Calculated properties

[HSE06 hybrid DFT] monoclinic zirconium dioxide (P21/c), Ga diffusing interstitially, path: the lowest for long-range travel within one plane, charge +3 (remark: a rival form or path lies close; not checked against measurements): pressure derivative of the migration barrier, dE_m/dP = 5.2 Å^3, dE_m/dε for in-plane biaxial strain, (001) plane (ε > 0 in tension) = -86 meV/%, dE_m/dε (uniaxial stress ∥ [100], tensile ε > 0) = 39 meV/%
[r2SCAN+rVV10] wurtzite Zn0.67Mg0.33O with S on 4.17% of the anion sites, stress-free, one quasi-random Zn32Mg16O46S2 cell: effective coordination number of S = 4.0, mean S bond length = 2.252 Å
[transition-state theory on r2SCAN+rVV10] clean (110) surface of InP, reaction PH2C(CH3)3(g) → PHC(CH3)3* + H* (dissociative adsorption; PHC(CH3)3 goes to the In atom and H to the P atom) at two top atoms that surface each other across a trough (bare In and bare P), computational cell spanning 1.47 nm^2 (remark: this method missed its lab check on barriers): base-10 logarithm of the forward reaction rate constant (s⁻¹) from the adsorbed complex at 400 °C = 8.3, base-10 logarithm of the forward reaction rate constant (s⁻¹) from the adsorbed complex at 550 °C = 9.1, base-10 logarithm of the forward reaction rate constant (s⁻¹) from the adsorbed complex at 700 °C = 9.7
[a collision-limit estimate on ωB97M(2)//PBE0-D3(BJ)] gas-phase reaction AlCl → Al + Cl (remark: not checked against measurements): upper-bound log10 k(p→∞) at 200 °C, with k in s⁻¹ = -40.8, upper-bound log10 k(p→∞) at 300 °C, with k in s⁻¹ = -31.0, upper-bound log10 k(p→∞) at 400 °C, with k in s⁻¹ = -24.1
[HSE06 hybrid DFT] free-standing 2H-phase WSe2 monolayer with one Se atom replaced by NH (remark: not checked against measurements): formation energy when neutral (from N2 gas, H2 gas and solid Se) = -0.05 eV
[HSE06-D3(BJ)//r2SCAN+rVV10] amorphous SiO2 with 4.1 OH/nm², dicarbonyl(cyclopentadienyl)(ethyl)ruthenium adsorbed on a full inhibitor layer of (dimethylamino)trimethylsilane (bound by SiMe3(NMe2) + H* → SiC3H9* + C2H7N; 2.8 per nm²), 1.45 nm² periodic slab model (remark: not checked against measurements; one patch of a glass that a learned potential made; the slab has a lower form): molecular adsorption energy, E(surface + molecule) − E(surface) − E(molecule) = -0.62 eV
[BEEF-vdW on rev-vdW-DF2 geometries] clean Ir(111), ordered monolayer of the carboxylic acid C19H38O2 (R-COOH → RCOO* + ½ H2, R = octadecyl), surface density 5.24 molecules per nm², 1 in each cell (remark: not checked against measurements; a thicker slab probably binds a little more strongly): energy of reaction per attached molecule starting from the unfunctionalised substrate and the gas (negative if downhill) = -1.60 eV
[transition-state theory on r2SCAN+rVV10] clean Mo(110), reaction [C4H7O]* + Mo(CO)6 → [C4H7O]Mo(CO)5* + CO at a full inhibitor layer of butanal (bound by butanal → C4H7O* + ½ H2; 5.9 per nm²), less one molecule per cell,, A = 1.54 nm², P = 10 Pa (remark: not checked against measurements; a higher saddle may lie on the way; an unconfirmed saddle; the separated products may be too high; with estimated vibrations): log10 of the site-normalized net reaction rate in s⁻¹ at 150 °C, with competing channels neglected = -30.6, log10 of the site-normalized net reaction rate in s⁻¹ at 250 °C, with competing channels neglected = -25.4, log10 of the site-normalized net reaction rate in s⁻¹ at 350 °C, with competing channels neglected = -21.9
[r2SCAN+rVV10] amorphous Zr2Al2O7, reaction Zr-O + H2O → Zr-OH + H-O of one molecule with one Zr-O bond, at one 2.28 Å bond picked as typical, with the attacked Zr bonded to 8 O, and the leaving O to 2 Al and 2 Zr at angles of 99°, 102° and 135° to the bond (remark: this method missed its lab check on reaction energies; a learned potential made the glass; other bonds change too; the search is unsure in glasses with a metal; the attacked bond doesn't fully break): reaction energy relative to the gas-phase molecule and the pristine glass (negative = exothermic) = 1.50 eV
[DFT (PBEsol)] vacancy-compensated Ba-doped HfO2 (monoclinic, P21/c) with 3.12% Ba on cation sites and 1.56% vacancies on O sites, epitaxially strained to the (001) plane of the polar phase at 0% biaxial strain, in its own lowest-energy orientation, single Hf31BaO63 SQS (remark: not checked against measurements): ⟨ε^S⟩, static relative permittivity = 18.6, strain-clamped static relative permittivity normal to the film, longest cell axis out of plane and unique twofold axis in plane = 15.8, mean optical dielectric constant = 4.97, smallest principal static relative permittivity, strain-clamped = 15.4, intermediate principal low-frequency dielectric constant at constant strain, ionic plus electronic = 20.1, largest principal static dielectric constant at fixed strain = 20.2
[RPBE + harmonic transition-state theory on rescaled rev-vdW-DF2 geometries and vibrations] outward diffusion of C at the Al/Co-terminated CoAl(110) surface, 1.5 C atoms/nm², from its most stable site up to 2.15 Å deep to that on the surface (remark: not checked against measurements): log10 of the rate coefficient in 1/s at 200 °C = 7.5, log10 of the rate coefficient in 1/s at 300 °C = 8.5, log10 of the rate coefficient in 1/s at 400 °C = 9.2
[DFT-LDA] wurtzite Al0.67Sc0.33N doped with 16.7% B on the cation sites, (0001) film, -3% biaxial strain, one Al24Sc16B8N48 SQS, single-domain (remark: the same calculation in r2SCAN+rVV10 missed its lab check): piezoelectric strain coefficient d33,f of a clamped thin film, normal to the film plane = 6.71 pm/V
[r2SCAN meta-GGA] germanium telluride (GeTe) (R3m), polar rhombohedral structure, in tension along [10-10], other stresses relaxed (remark: this method missed its lab check; the functionals may not fail in the same way): ideal strength to Young's modulus ratio = 0.017
[rev-vdW-DF2 on r2SCAN+rVV10 geometries] one Bi atom on free-standing monolayer InSe with one Se vacancy in the upper face (remark: the same calculation in r2SCAN+rVV10 missed its lab check; the path crosses beside the opening; may not be converged): energy at the penetration transition state, referenced to the free atom = 0.43 eV, transition-state energy for passing through the sheet, relative to an adatom on the pristine sheet = 0.79 eV
[rev-vdW-DF2] CH3CH on Ru(10-15): shortest C–Ru bond length between adsorbate and surface = 2.04 Å, longest C–H bond in the adsorbed species = 1.11 Å, C-C bond length of the adsorbed species = 1.52 Å
[r2SCAN+rVV10//rev-vdW-DF2] TaHBr4 adsorbed on Al-terminated Al3Ta(110) (remark: the same calculation in rev-vdW-DF2 missed its lab check): E_form (ref. Ta(s), HBr(g), H2(g)) = -6.02 eV